Relaxed structures from a DFT study of C on Si's site near the interface of SiO2 on 4H-SiC(11-20)

They can include metastable forms and reference structures, such as a clean host or a free molecule. Learned potentials proposed many of the starting structures, and made any amorphous part.

A periodic cell (C161H8O114Si211, charge +2), relaxed in HSE06:
494
Lattice="10.6618 10.0772 0 -10.6618 10.0772 0 0.455 0.5969 26.1351" pbc="T T T"
O -4.115 10.246 0.072
C 8.117 12.183 0.542
C -2.471 12.286 0.467
C 6.419 9.516 0.608
Si 2.798 10.215 0.627
Si -2.383 10.449 0.568
C -7.811 12.124 0.611
C 2.824 12.136 0.59
Si 4.58 5.168 0.731
C -6.165 7.014 0.69
C 4.552 7.057 0.658
C -0.607 7.201 0.724
Si -4.383 7.455 0.667
Si 6.342 7.62 0.674
C 1.064 9.505 0.744
Si -7.844 10.212 0.675
Si 8.124 10.277 0.729
C -0.618 17.289 0.735
Si 1.04 2.619 0.785
C 0.947 4.514 0.779
C -4.327 4.575 0.84
Si -0.732 5.328 0.797
C -4.555 9.346 0.849
C -9.565 9.501 0.761
Si 1.03 12.709 0.757
Si -4.308 12.783 0.767
Si 6.339 12.777 0.786
C 0.937 14.601 0.778
C -4.313 14.652 0.831
Si 4.555 15.208 0.754
Si -0.736 15.425 0.79
Si 1.183 7.657 0.891
Si 1.168 17.735 0.906
Si 0.131 0.162 2.241
Si -1.635 2.713 2.152
C 3.692 4.534 2.246
C -3.407 7.098 2.223
C 7.268 7.103 2.227
Si -1.634 7.772 2.202
C 3.668 9.603 2.194
C 9.02 9.649 2.238
C -1.733 9.687 2.156
Si 0.109 10.247 2.215
Si 5.447 10.212 2.164
Si -6.956 12.731 2.205
Si 3.693 12.718 2.2
Si -1.605 12.844 2.16
Si -1.617 17.841 2.242
C 0.129 2.046 2.271
C -1.63 4.609 2.275
Si 1.915 5.148 2.295
Si -3.409 5.195 2.329
Si -6.973 7.675 2.293
Si 3.721 7.699 2.253
C -7.044 9.582 2.272
C -5.177 12.074 2.262
C 0.126 12.129 2.252
C 5.46 12.099 2.265
C 3.674 14.6 2.265
C -1.626 14.713 2.279
Si 1.902 15.218 2.304
Si -3.409 15.301 2.324
C 1.983 7.021 2.37
Si -5.312 10.205 2.397
C 1.964 17.087 2.387
C 1.002 9.602 3.749
C 6.354 9.608 3.724
Si 2.79 10.231 3.747
C 2.789 12.12 3.745
C -2.525 12.172 3.706
C 8.135 12.157 3.724
Si 1.011 2.676 3.807
C -4.314 4.561 3.824
C 1.016 4.558 3.82
Si -0.753 5.212 3.81
Si 4.577 5.194 3.793
C -6.057 7.08 3.794
C -0.764 7.124 3.758
C 4.61 7.091 3.775
Si -4.294 7.709 3.799
Si 1.027 7.711 3.819
Si 6.377 7.726 3.774
C -9.656 9.598 3.788
C -4.311 9.595 3.823
Si -7.902 10.235 3.81
Si -2.551 10.283 3.76
Si 8.126 10.263 3.768
C -7.865 12.126 3.753
Si 1.016 12.747 3.803
Si 6.35 12.743 3.792
Si -4.305 12.761 3.799
C -4.313 14.643 3.817
C 1.012 14.627 3.827
Si -0.749 15.294 3.825
Si 4.574 15.255 3.803
C -0.753 17.188 3.79
Si 1.024 17.787 3.844
Si 0.117 0.163 5.329
C 0.127 2.054 5.331
Si -1.646 2.688 5.299
C -1.642 4.577 5.33
C 3.686 4.569 5.32
Si 1.911 5.2 5.345
C -3.408 7.091 5.318
C 1.914 7.095 5.34
C 7.25 7.099 5.312
Si -6.97 7.714 5.333
Si -1.642 7.731 5.312
Si 3.694 7.717 5.31
C -6.982 9.605 5.323
C -1.656 9.624 5.282
C 3.678 9.605 5.286
C 9.003 9.62 5.307
Si 0.126 10.241 5.31
Si 5.457 10.236 5.286
C -5.199 12.132 5.322
C 0.125 12.129 5.323
C 5.461 12.128 5.318
Si 3.683 12.748 5.301
Si -6.979 12.759 5.309
Si -1.642 12.771 5.299
C 3.684 14.639 5.327
C -1.645 14.654 5.334
Si -3.42 15.283 5.347
Si -1.644 17.808 5.327
Si -3.418 5.196 5.351
Si -5.21 10.241 5.357
Si 1.912 15.271 5.351
C 1.918 17.167 5.356
C -0.749 7.105 6.842
C 4.581 7.097 6.838
Si 6.355 7.724 6.848
C 1.016 9.612 6.842
C 6.343 9.612 6.829
Si -2.537 10.248 6.843
Si 2.794 10.239 6.837
Si 8.118 10.247 6.847
C -7.869 12.135 6.84
C -2.538 12.141 6.831
C 2.792 12.132 6.834
C 8.124 12.141 6.836
Si 1.015 2.684 6.871
C -4.31 4.569 6.87
C 1.022 4.573 6.871
Si -0.751 5.208 6.864
Si 4.577 5.204 6.861
C -6.076 7.093 6.85
Si -4.304 7.719 6.858
Si 1.027 7.724 6.868
C -9.649 9.612 6.859
C -4.31 9.608 6.862
Si -7.874 10.242 6.863
Si -4.313 12.765 6.866
Si 1.017 12.758 6.867
Si 6.347 12.757 6.861
C 1.02 14.646 6.874
C -4.31 14.651 6.869
Si -0.752 15.285 6.87
Si 4.578 15.275 6.866
C -0.75 17.18 6.854
Si 1.024 17.8 6.88
C 0.124 2.064 8.406
Si -1.651 2.689 8.387
C -1.64 4.577 8.388
C 3.689 4.573 8.391
Si -3.415 5.204 8.402
Si 1.915 5.206 8.406
C -3.409 7.098 8.38
C 1.918 7.101 8.392
C 7.248 7.102 8.378
Si -6.969 7.721 8.386
Si -1.637 7.727 8.385
Si 3.693 7.723 8.376
C -6.979 9.61 8.387
C -1.647 9.616 8.372
C 3.681 9.61 8.371
C 9.008 9.617 8.379
Si -5.205 10.244 8.399
Si 0.128 10.247 8.389
Si 5.455 10.243 8.377
Si 10.784 10.248 8.399
C -5.205 12.139 8.394
C 0.124 12.14 8.401
C 5.456 12.137 8.392
Si -6.982 12.762 8.383
Si -1.649 12.766 8.385
Si 3.679 12.758 8.379
C 3.688 14.647 8.393
C -1.642 14.653 8.391
Si -3.416 15.286 8.401
Si 1.915 15.281 8.41
C 1.919 17.177 8.401
Si -1.64 17.806 8.391
C -4.303 4.574 9.932
C 1.03 4.577 9.94
Si -0.744 5.209 9.921
Si 4.585 5.205 9.929
C -6.069 7.096 9.899
C -0.737 7.104 9.911
C 4.591 7.097 9.895
Si -4.295 7.726 9.916
Si 1.033 7.73 9.928
Si 6.364 7.728 9.914
C -9.652 9.621 9.931
C -4.315 9.616 9.922
C 1.013 9.621 9.924
C 6.343 9.617 9.912
Si -7.875 10.243 9.924
Si -2.539 10.247 9.915
Si 2.79 10.242 9.915
Si 8.119 10.248 9.917
C -7.877 12.135 9.904
C -2.544 12.142 9.917
C 2.786 12.134 9.901
C 8.117 12.143 9.92
Si -4.318 12.766 9.939
Si 1.013 12.766 9.949
Si 6.342 12.763 9.938
C -4.302 14.654 9.934
C 1.028 14.653 9.942
Si -0.745 15.287 9.923
Si 4.585 15.279 9.931
C -0.74 17.181 9.916
Si 1.03 17.807 9.934
Si 1.012 2.69 9.953
C -1.627 4.581 11.449
C -3.378 7.104 11.434
C 7.281 7.107 11.437
Si -6.958 7.714 11.427
Si 3.705 7.715 11.425
C -1.653 9.623 11.444
C 3.678 9.604 11.447
C 9.005 9.625 11.447
Si 5.441 10.254 11.45
Si -6.995 12.76 11.434
Si 3.668 12.759 11.433
C 0.109 2.083 11.508
Si -1.661 2.694 11.459
C 3.697 4.564 11.46
Si -3.404 5.208 11.462
Si 1.932 5.212 11.475
C 1.932 7.105 11.451
Si -1.609 7.737 11.451
C -6.984 9.604 11.453
Si -5.221 10.254 11.454
Si 0.121 10.26 11.469
Si 10.779 10.261 11.473
C -5.219 12.145 11.475
C 5.443 12.145 11.476
C 0.111 12.159 11.504
Si -1.659 12.77 11.456
C 3.696 14.64 11.462
C -1.628 14.658 11.451
Si -3.404 15.288 11.465
Si 1.93 15.289 11.478
C 1.93 17.183 11.456
Si -1.612 17.815 11.455
C -6.009 7.038 12.891
C 4.654 7.038 12.892
Si -4.276 7.743 12.941
Si 6.385 7.745 12.948
C -7.929 12.116 12.909
C 2.736 12.117 12.91
C -4.283 4.574 13.012
C 1.084 4.626 13.044
Si -0.708 5.235 12.961
Si 4.6 5.162 13.005
C -0.702 7.117 12.99
Si 1.078 7.748 13.002
C -4.355 9.632 12.977
C 1.002 9.624 13
C 6.304 9.635 12.979
Si -7.899 10.237 12.985
Si -2.577 10.23 12.976
Si 2.768 10.237 12.981
Si 8.082 10.232 12.979
C -2.579 12.127 12.982
C 8.082 12.129 12.986
Si -4.332 12.768 13.028
Si 6.329 12.769 13.032
C -4.282 14.651 13.017
C 1.082 14.703 13.047
Si 4.599 15.239 13.006
Si -0.71 15.314 12.963
C -0.707 17.195 12.994
Si 1.074 17.826 13.006
C 0.997 19.702 13.002
Si 1.016 2.728 13.059
Si 1.018 12.804 13.053
Si -1.685 2.738 14.431
Si -6.802 7.691 14.384
Si 3.867 7.691 14.389
Si -7.092 12.675 14.429
Si 3.569 12.681 14.434
Si -1.683 12.815 14.423
C -1.622 4.619 14.465
Si -3.371 5.308 14.483
C -3.396 7.168 14.483
C 2.083 7.214 14.519
C 7.262 7.169 14.496
Si -1.637 7.708 14.511
C -6.946 9.532 14.475
C 3.719 9.533 14.473
C -1.672 9.563 14.454
C 8.987 9.566 14.457
Si 0.037 10.221 14.501
Si 10.695 10.227 14.502
C -1.625 14.696 14.469
Si -3.377 15.386 14.494
C 2.078 17.294 14.522
Si -1.64 17.788 14.515
C 0.059 2.047 14.585
C 3.728 4.502 14.593
Si 1.996 5.334 14.592
Si -5.217 10.229 14.56
Si 5.445 10.234 14.567
C -5.303 12.123 14.551
C 0.061 12.121 14.576
C 5.357 12.131 14.562
C 3.727 14.584 14.596
Si 1.995 15.413 14.594
H -2.167 9.939 15.356
H 8.493 9.942 15.36
H -7.778 12.161 15.63
H 2.876 12.166 15.631
O -5.901 7.277 15.718
O 4.764 7.282 15.729
O -4.219 5.02 15.846
O 0.962 5.074 15.817
O -0.961 6.934 15.837
O -7.6 9.491 15.783
O -4.46 9.479 15.812
O 3.058 9.495 15.777
O 6.202 9.484 15.819
O -5.169 12.768 15.845
O 0.962 15.155 15.82
O -0.961 17.015 15.839
Si -0.644 5.327 15.897
Si -4.368 7.835 15.94
Si 1.794 8.418 15.94
O 0.562 9.464 15.853
O -2.201 12.428 15.949
O 5.48 12.778 15.858
O -4.23 15.097 15.858
Si -0.643 15.41 15.898
Si 1.788 18.502 15.943
O 0.562 19.553 15.851
O 0.334 2.45 15.97
Si 6.298 7.842 15.964
O 8.455 12.431 15.954
O 0.342 12.533 15.956
Si -5.662 14.348 15.984
Si 5.004 14.367 15.991
Si -0.975 2.829 16.922
Si -0.965 12.913 16.904
O -1.059 4.445 17.203
O -1.058 14.523 17.202
O 1.714 7.619 17.332
O 1.678 17.717 17.34
O -3.726 7.522 17.402
O 6.946 7.538 17.428
O 4.394 4.538 17.45
O 4.431 14.699 17.455
O -0.972 2.102 18.33
O -0.952 12.176 18.307
Si 1.778 7.809 18.925
Si -3.505 8.186 18.861
Si 7.185 8.192 18.9
O -2.047 8.915 18.925
Si 1.738 17.887 18.934
O 8.63 8.936 18.964
Si -6.047 14.334 19.009
Si 4.619 14.371 19.015
O -4.81 9.12 19.114
O 5.874 9.121 19.142
O -7.332 7.99 19.229
O 3.355 8.028 19.232
O 0.666 8.946 19.285
O 4.216 12.844 19.269
O 0.658 19.029 19.346
O -6.345 12.806 19.382
O -4.503 14.541 19.43
O 6.153 14.548 19.477
O -7.027 10.394 19.6
O 3.66 10.426 19.657
O 1.42 6.514 19.84
Si -6.257 9.021 19.826
O 1.383 16.568 19.812
Si -1.287 2.182 19.904
O 3.676 5.2 19.889
Si 4.43 9.051 19.858
Si -0.789 9.255 19.899
Si -1.302 12.236 19.865
O 3.683 15.31 19.913
Si -0.799 19.342 19.984
O -3.495 7.165 20.104
O 7.229 7.164 20.143
O -2.848 12.599 20.146
Si 3.397 11.872 20.228
O 1.826 12.232 20.209
O 7.865 12.707 20.207
Si -7.161 11.797 20.302
O 1.963 2.144 20.367
O -0.949 10.772 20.402
O 9.719 10.797 20.45
Si -3.69 13.874 20.648
O -0.359 3.236 20.688
O -0.449 13.295 20.72
Si 6.959 13.922 20.735
Si 2.47 5.737 20.805
Si 2.437 15.816 20.791
O -0.878 8.471 21.317
Si 1.04 13.119 21.296
O -2.811 15.033 21.312
Si 1.083 3.052 21.352
O -2.874 5.058 21.426
O -6.037 8.7 21.402
O 4.655 8.686 21.417
O -0.899 18.543 21.378
O 1.723 4.516 21.537
O 1.689 14.576 21.491
Si -3.535 6.52 21.572
Si -3.425 16.503 21.571
O -6.566 11.663 21.82
O 3.817 11.94 21.781
O -4.658 13.395 21.858
O 5.936 13.402 21.851
O 3.086 6.656 21.986
O 2.999 16.766 21.985
O -5.042 6.407 22.147
O 5.72 6.395 22.156
Si -6.278 7.425 22.37
Si 4.468 7.402 22.373
O -2.761 7.437 22.68
Si -1.623 8.554 22.713
Si -5.435 12.324 22.721
Si 5.086 12.33 22.677
O -2.499 17.126 22.735
O 1.066 2.31 22.802
O 1.058 12.382 22.758
Si -1.618 18.472 22.809
O -2.344 10.092 22.923
O 5.96 11.028 22.988
O 8.037 9.599 23.148
O -4.267 11.122 23.08
C -3.002 11.118 23.296
O -2.407 12.099 23.838
O -6.272 7.938 23.906
O 4.432 7.888 23.912
O -0.572 8.358 23.912
Si 7.232 10.747 23.937
O 8.137 12.093 23.961
O -0.553 13.887 23.982
O -0.48 18.381 23.963
O -0.57 3.769 24.092
O -6.037 12.861 24.092
O 4.577 12.958 24.064
Si 0.921 13.214 24.131
Si 0.905 3.117 24.188
O 2.273 14.087 24.349
O 2.305 3.957 24.36
O -3.038 4.532 24.449
O -3.054 14.646 24.414
Si -1.971 3.288 24.778
Si -1.91 13.519 24.759
Si 3.673 13.712 25.138
Si -6.964 13.679 25.153
Si -6.702 8.325 25.399
Si 3.969 8.338 25.378
Si -0.342 8.941 25.4
O 6.501 10.471 25.389
Si -0.34 19.061 25.41
O 4.375 5.032 25.54
Si -2.892 5.739 25.531
O -3.253 7.356 25.456
O 7.462 7.403 25.487
O -1.55 10.016 25.537
O 0.941 9.962 25.536
O 3.872 9.973 25.493
O 9.165 10.106 25.547
Si -2.901 15.871 25.525
O -6.638 9.973 25.583
O 0.756 12.546 25.608
O 4.331 15.144 25.552
O 0.988 20.032 25.556
O 0.798 2.432 25.652
O -1.284 5.643 25.7
O 2.472 7.744 25.697
H -4.588 12.993 25.704
H 6.03 12.952 25.747
O -1.29 15.656 25.694
O 2.464 17.84 25.706
H 1.928 5.507 26.042
H 1.924 15.599 26.047

A periodic cell (C161H8O114Si211, charge +1, net moment 1 μB), relaxed in HSE06:
494
Lattice="10.6618 10.0772 0 -10.6618 10.0772 0 0.455 0.5969 26.1351" pbc="T T T"
C -2.591 12.162 0.507
C 8.113 12.188 0.543
C 6.419 9.512 0.61
Si 2.784 10.223 0.627
C -7.82 12.131 0.609
C 2.818 12.145 0.594
Si 4.574 5.175 0.728
C -6.126 7.055 0.669
C 4.547 7.065 0.655
C -0.623 7.209 0.742
Si -4.336 7.585 0.677
Si 6.344 7.611 0.668
C -4.371 9.504 0.698
Si -7.845 10.212 0.654
Si -2.598 10.28 0.739
Si 8.122 10.281 0.729
Si 4.566 15.248 0.742
C -0.618 17.284 0.739
Si 1.036 2.624 0.785
C 0.94 4.52 0.783
C -4.328 4.583 0.84
Si -0.738 5.337 0.805
C -9.572 9.5 0.771
C 1.052 9.512 0.751
Si 1.021 12.708 0.776
Si -4.361 12.798 0.784
Si 6.335 12.791 0.783
C 0.934 14.601 0.79
C -4.321 14.664 0.839
Si -0.741 15.415 0.794
Si 1.165 7.666 0.887
Si 1.172 17.732 0.905
Si -1.645 12.797 2.15
Si 0.131 0.162 2.238
Si -1.637 2.719 2.152
C 3.684 4.543 2.245
C -3.4 7.097 2.236
C 7.269 7.102 2.227
Si 3.715 7.704 2.25
Si -1.627 7.757 2.244
C -6.98 9.602 2.229
C -1.68 9.649 2.237
C 3.664 9.607 2.193
C 9.019 9.65 2.238
Si 0.109 10.24 2.231
Si 5.445 10.215 2.161
Si -6.965 12.736 2.208
Si 3.695 12.732 2.195
Si -1.616 17.841 2.24
C 0.126 2.046 2.271
C -1.633 4.611 2.283
Si -3.412 5.212 2.329
Si 1.911 5.155 2.295
Si -6.944 7.697 2.268
Si -5.213 10.231 2.29
C -5.199 12.108 2.283
C 0.109 12.123 2.261
C 5.46 12.102 2.263
C 3.682 14.615 2.256
C -1.638 14.686 2.273
Si 1.911 15.228 2.303
Si -3.412 15.299 2.325
C 1.977 7.027 2.368
C 1.982 17.097 2.385
C 6.353 9.609 3.724
Si 2.794 10.235 3.749
C 2.788 12.126 3.742
C -2.533 12.158 3.723
C 8.134 12.157 3.726
Si 1.012 2.674 3.805
C -4.314 4.561 3.825
C 1.018 4.556 3.823
Si -0.751 5.206 3.817
Si 4.576 5.195 3.789
C -6.05 7.087 3.787
C -0.75 7.109 3.786
C 4.609 7.094 3.774
Si -4.286 7.719 3.789
Si 1.032 7.713 3.825
Si 6.377 7.727 3.77
C -9.636 9.6 3.776
C -4.305 9.604 3.797
C 1.016 9.603 3.764
Si -7.866 10.235 3.773
Si -2.541 10.264 3.787
Si 8.126 10.264 3.765
C -7.869 12.128 3.753
Si 1.008 12.748 3.8
Si 6.35 12.748 3.789
Si -4.31 12.761 3.803
C -4.314 14.647 3.823
C 1.014 14.628 3.825
Si -0.752 15.282 3.814
Si 4.577 15.265 3.795
C -0.748 17.183 3.785
Si 1.034 17.787 3.834
Si 0.13 0.162 5.317
C 0.127 2.053 5.331
Si -1.646 2.686 5.298
C -1.642 4.574 5.336
C 3.687 4.569 5.321
Si -3.418 5.199 5.347
Si 1.914 5.199 5.343
C -3.406 7.094 5.321
C 1.921 7.094 5.346
C 7.253 7.101 5.311
Si -6.964 7.716 5.32
Si -1.638 7.727 5.324
Si 3.698 7.719 5.309
C -6.975 9.606 5.31
C -1.647 9.619 5.311
C 3.684 9.607 5.289
C 9.011 9.619 5.302
Si -5.202 10.239 5.329
Si 0.132 10.239 5.316
Si 5.46 10.238 5.285
C -5.2 12.133 5.328
C 0.125 12.129 5.328
C 5.46 12.13 5.317
Si -6.978 12.757 5.304
Si -1.645 12.767 5.298
Si 3.682 12.752 5.296
C 3.686 14.642 5.324
C -1.645 14.652 5.334
Si -3.419 15.284 5.345
Si 1.913 15.273 5.346
Si -1.639 17.806 5.319
C 1.922 17.168 5.354
C -6.075 7.095 6.847
C 4.586 7.098 6.839
Si 6.359 7.725 6.844
C 6.349 9.613 6.829
Si -7.868 10.241 6.848
Si 2.798 10.24 6.837
Si 8.125 10.246 6.842
C -7.868 12.135 6.838
C -2.537 12.14 6.837
C 2.793 12.134 6.834
C 8.124 12.139 6.837
Si 1.017 2.683 6.868
C -4.309 4.57 6.871
C 1.024 4.571 6.873
Si -0.75 5.205 6.866
Si 4.579 5.204 6.858
C -0.745 7.102 6.854
Si -4.302 7.722 6.854
Si 1.03 7.723 6.87
C -9.644 9.612 6.854
C -4.309 9.611 6.855
C 1.021 9.612 6.85
Si -2.535 10.246 6.851
Si -4.313 12.763 6.864
Si 1.017 12.759 6.865
Si 6.347 12.758 6.857
C 1.022 14.647 6.874
C -4.308 14.651 6.87
Si -0.751 15.284 6.865
Si 4.579 15.277 6.86
C -0.747 17.18 6.852
Si 1.028 17.8 6.874
C 0.125 2.063 8.405
Si -1.65 2.688 8.385
C -1.64 4.576 8.392
C 3.691 4.573 8.39
Si -3.415 5.205 8.399
Si 1.917 5.205 8.405
C -3.408 7.099 8.382
C 1.922 7.101 8.396
C 7.252 7.103 8.378
Si -6.966 7.722 8.379
Si -1.635 7.727 8.388
Si 3.697 7.723 8.374
C -6.978 9.611 8.381
C -1.645 9.616 8.382
C 3.685 9.611 8.373
C 9.012 9.617 8.377
Si -5.203 10.244 8.39
Si 0.13 10.247 8.391
Si 5.459 10.244 8.374
C -5.204 12.139 8.396
C 0.126 12.14 8.404
C 5.457 12.137 8.392
Si -6.981 12.761 8.378
Si -1.648 12.766 8.385
Si 3.681 12.76 8.375
C 3.69 14.648 8.392
C -1.64 14.654 8.391
Si -3.415 15.286 8.399
Si 1.916 15.282 8.406
C 1.921 17.178 8.399
Si -1.637 17.805 8.386
Si 0.126 20.325 8.392
Si 1.013 2.69 9.95
C -4.302 4.575 9.933
C 1.031 4.577 9.941
Si -0.743 5.209 9.92
Si 4.586 5.205 9.926
C -6.068 7.097 9.898
C -0.735 7.104 9.916
C 4.594 7.098 9.896
Si -4.294 7.727 9.913
Si 1.035 7.73 9.928
Si 6.367 7.728 9.912
C -9.65 9.622 9.929
C -4.314 9.617 9.921
C 1.015 9.621 9.928
C 6.346 9.617 9.912
Si -7.873 10.243 9.917
Si -2.538 10.247 9.917
Si 2.792 10.242 9.913
Si 8.121 10.248 9.914
C -7.876 12.135 9.902
C -2.543 12.142 9.92
C 2.787 12.135 9.901
C 8.118 12.142 9.92
Si -4.318 12.766 9.937
Si 1.014 12.766 9.948
Si 6.343 12.764 9.935
C -4.301 14.654 9.934
C 1.03 14.654 9.942
Si -0.744 15.287 9.92
Si 4.585 15.28 9.927
C -0.738 17.182 9.916
Si 1.032 17.807 9.93
C -1.627 4.581 11.45
C -3.377 7.105 11.435
C 7.283 7.107 11.437
Si -6.957 7.715 11.424
Si 3.707 7.715 11.424
C -1.652 9.624 11.448
C 3.679 9.605 11.448
C 9.007 9.625 11.446
Si 5.442 10.254 11.447
Si -6.994 12.76 11.431
Si 3.668 12.759 11.431
C 0.109 2.083 11.508
Si -1.66 2.694 11.457
C 3.698 4.564 11.459
Si -3.403 5.209 11.46
Si 1.932 5.212 11.473
C 1.933 7.106 11.454
Si -1.608 7.737 11.453
C -6.984 9.605 11.451
Si -5.22 10.254 11.451
Si 0.122 10.26 11.469
Si 10.781 10.261 11.468
C -5.218 12.146 11.476
C 5.444 12.146 11.476
C 0.111 12.16 11.506
Si -1.658 12.771 11.456
C 3.697 14.641 11.461
C -1.627 14.658 11.451
Si -3.403 15.288 11.463
Si 1.931 15.29 11.475
C 1.931 17.183 11.455
Si -1.61 17.816 11.452
C -6.009 7.039 12.891
C 4.654 7.039 12.892
Si -4.276 7.744 12.941
Si 6.386 7.745 12.947
C -7.929 12.116 12.907
C 2.735 12.117 12.909
C -4.283 4.575 13.012
C 1.084 4.626 13.044
Si -0.708 5.236 12.96
Si 4.6 5.162 13.001
C -0.702 7.118 12.993
Si 1.078 7.749 13.002
C -4.355 9.634 12.977
C 1.002 9.625 13.002
C 6.305 9.635 12.978
Si -7.898 10.237 12.981
Si -2.577 10.231 12.977
Si 2.768 10.238 12.981
Si 8.083 10.233 12.976
C -2.578 12.128 12.984
C 8.083 12.13 12.987
Si -4.332 12.769 13.028
Si 6.329 12.769 13.03
C -4.282 14.652 13.016
C 1.083 14.704 13.046
Si 4.599 15.24 13.003
Si -0.71 15.314 12.961
C -0.706 17.196 12.993
Si 1.075 17.827 13.003
C 0.998 19.703 13
Si 1.016 2.729 13.056
Si 1.018 12.806 13.055
Si -1.685 2.739 14.431
Si -6.802 7.692 14.383
Si 3.866 7.691 14.387
Si -7.092 12.677 14.426
Si 3.569 12.682 14.431
Si -1.684 12.816 14.425
C -1.623 4.619 14.466
Si -3.373 5.309 14.483
C -3.396 7.169 14.484
C 2.083 7.215 14.521
C 7.263 7.17 14.496
Si -1.637 7.709 14.512
C -6.946 9.533 14.473
C 3.718 9.533 14.474
C -1.672 9.564 14.457
C 8.987 9.566 14.455
Si 0.037 10.223 14.502
Si 10.695 10.228 14.498
C -1.624 14.697 14.468
Si -3.377 15.388 14.492
C 2.078 17.295 14.522
Si -1.64 17.789 14.513
C 0.059 2.048 14.584
C 3.727 4.503 14.588
Si 1.995 5.335 14.589
Si -5.218 10.23 14.559
Si 5.445 10.234 14.564
C -5.304 12.125 14.551
C 0.061 12.122 14.581
C 5.357 12.131 14.559
C 3.727 14.585 14.593
Si 1.995 15.414 14.592
H -2.166 9.94 15.36
H 8.493 9.942 15.358
H -7.779 12.164 15.628
H 2.877 12.168 15.629
O -5.901 7.279 15.719
O 4.764 7.283 15.728
O -4.222 5.02 15.847
O 0.962 5.074 15.815
O -0.961 6.935 15.837
O -7.601 9.492 15.781
O -4.461 9.48 15.812
O 3.059 9.493 15.779
O 6.202 9.485 15.817
O -5.173 12.77 15.846
O 0.962 15.154 15.819
O -0.961 17.015 15.838
O 0.562 19.556 15.848
Si -0.644 5.328 15.896
Si -4.367 7.837 15.942
Si 1.792 8.419 15.942
O 0.563 9.468 15.853
O -2.205 12.431 15.95
O 5.48 12.778 15.855
O -4.231 15.097 15.855
Si -0.643 15.41 15.897
Si 1.786 18.504 15.942
O 0.334 2.449 15.971
Si 6.297 7.843 15.963
O 8.455 12.432 15.955
O 0.337 12.53 15.965
Si -5.665 14.352 15.98
Si 5.001 14.366 15.989
Si -0.976 2.83 16.924
Si -0.972 12.913 16.91
O -1.059 4.447 17.202
O -1.059 14.525 17.202
O 1.699 7.623 17.335
O 1.67 17.723 17.339
O 4.382 4.554 17.438
O -3.723 7.524 17.402
O 6.938 7.54 17.429
O 4.418 14.692 17.45
O -0.973 2.108 18.334
O -0.973 12.181 18.316
Si 1.761 7.804 18.93
Si -3.51 8.18 18.869
Si 7.167 8.191 18.905
O -2.058 8.919 18.941
Si 1.721 17.892 18.935
O 8.611 8.936 18.972
Si -6.06 14.346 18.998
Si 4.599 14.367 19.012
O -4.822 9.108 19.112
O 5.854 9.119 19.143
O -7.352 7.999 19.233
O 3.336 8.032 19.232
O 0.646 8.931 19.306
O 4.201 12.84 19.272
O 0.637 19.032 19.343
O -6.43 12.835 19.365
O -4.506 14.503 19.396
O 6.133 14.547 19.47
O -7.019 10.405 19.577
O 3.64 10.427 19.657
O 1.413 6.498 19.832
Si -6.269 9.026 19.826
O 1.363 16.57 19.804
Si -1.305 2.186 19.906
O 3.707 5.251 19.883
Si 4.41 9.053 19.861
Si -0.805 9.249 19.928
Si -1.313 12.235 19.88
O 3.656 15.307 19.899
Si -0.817 19.345 19.991
O -3.495 7.156 20.106
O 7.207 7.155 20.14
Si 3.38 11.872 20.236
O 1.812 12.24 20.219
O -2.861 12.587 20.166
O 7.841 12.7 20.19
O 1.893 2.097 20.341
Si -7.216 11.8 20.282
O -0.949 10.773 20.413
O 9.699 10.801 20.45
Si -3.716 13.863 20.645
O -0.388 3.243 20.702
O -0.462 13.3 20.726
Si 6.936 13.914 20.728
Si 2.475 5.734 20.797
Si 2.418 15.819 20.785
Si 1.062 3.037 21.345
O -0.906 8.472 21.346
Si 1.025 13.124 21.311
O -2.845 15.026 21.313
O -2.89 5.042 21.418
O -6.054 8.706 21.4
O 4.633 8.687 21.419
O -0.912 18.549 21.385
O 1.75 4.483 21.496
O 1.669 14.585 21.492
Si -3.547 6.504 21.574
Si -3.447 16.5 21.575
O -6.647 11.691 21.806
O 3.803 11.93 21.787
O -4.723 13.403 21.823
O 5.91 13.398 21.84
O 3.065 6.655 21.99
O 2.983 16.773 21.969
O -5.063 6.402 22.122
O 5.699 6.399 22.157
Si -6.293 7.426 22.366
Si 4.447 7.404 22.38
O -2.768 7.394 22.693
Si -1.66 8.542 22.744
Si -5.49 12.326 22.696
Si 5.065 12.337 22.687
O -2.516 17.13 22.728
O 1.056 2.313 22.802
O 1.047 12.39 22.769
Si -1.636 18.477 22.817
O -2.433 10.044 22.922
O -4.345 11.091 22.949
O 5.947 11.042 23.004
O 8.024 9.61 23.148
C -3.107 11.069 23.269
O -2.54 12.051 23.831
O -6.287 7.918 23.899
O 4.416 7.897 23.913
O -0.614 8.388 23.947
Si 7.227 10.762 23.946
O 8.125 12.112 23.965
O -0.633 13.776 24.025
O -0.497 18.38 23.968
O -0.576 3.775 24.084
O -6.054 12.875 24.074
O 4.545 12.986 24.059
Si 0.898 3.122 24.189
Si 0.881 13.195 24.161
O 2.297 3.962 24.359
O 2.229 14.092 24.36
O -3.04 4.56 24.455
O -3.07 14.591 24.454
Si -1.979 3.312 24.782
Si -1.995 13.386 24.795
Si 3.644 13.735 25.143
Si -6.967 13.685 25.154
Si -6.71 8.334 25.391
Si 3.958 8.347 25.382
Si -0.417 8.982 25.442
O 6.498 10.474 25.394
Si -0.345 19.057 25.418
O 4.36 5.048 25.535
Si -2.892 5.773 25.544
O -3.22 7.389 25.485
O 7.463 7.382 25.484
O -6.772 9.973 25.509
O 3.863 9.982 25.491
O 9.16 10.107 25.546
Si -2.894 15.842 25.532
O -1.63 10.044 25.581
O 0.892 9.974 25.56
O 0.754 12.537 25.638
O 4.316 15.161 25.555
O 0.981 20.027 25.562
O 0.787 2.438 25.652
O -1.282 5.635 25.706
O 2.461 7.754 25.697
O -4.296 10.684 25.713
H -4.69 13.046 25.746
H 6.026 12.961 25.745
O -1.283 15.65 25.694
O 2.466 17.811 25.716
H 1.921 5.512 26.046
H 1.917 15.597 26.057
